DFT results

Compound, Symmetry, Theory, mh* (harmonic average over directions) [m_0]
SrAu2Se2, C2/c, LDA, 0.752